Calculated properties

According to r²SCAN, the (10-14) surface of RbIrS2 (R-3m) has an IP of 3.42 eV.
At the r2SCAN+rVV10 level, the (112) Al2AsP surface (P-4m2) shows an IP of 5.77 eV.
According to r²SCAN, the (110) surface of sodium gallium telluride (NaGaTe2) (I4/mcm) has an IP of 4.03 eV.
At the r²SCAN level, the (101) Ga24Ge5SiO48 surface (P2/m) shows an IP of 8.19 eV.
According to r²SCAN, the (100) surface of hafnium tantalum nitride (HfTaN3) (Pnma) has an IP of 5.78 eV.
According to r²SCAN, the (101) surface of barium tin oxide (Ba3SnO5) (I4/mcm) has an IP of 4.33 eV.
At the r²SCAN level, the (10-1) surface of Ba3Si4P6 (P21/m) shows an IP of 2.67 eV.
According to r²SCAN, the (010) surface of orthorhombic ZnGeN2 (Pna21) has an IP of 6.14 eV.
According to r2SCAN+rVV10, the (01-12) surface of gold scandium sulfide (AuScS2) (R-3m) has an IP of 5.90 eV.
According to r²SCAN, the (11-1) Li3Zn2SbO6 surface (C2/m) has an IP of 6.35 eV.
At the r²SCAN level, the (001) surface of titanium tantalum nitride (TiTaN3) (P21/c) shows an IP of 6.11 eV.
According to r2SCAN+rVV10, the (100) surface of CdC2N4H8S2Br2 (Pnma) has an IP of 6.64 eV.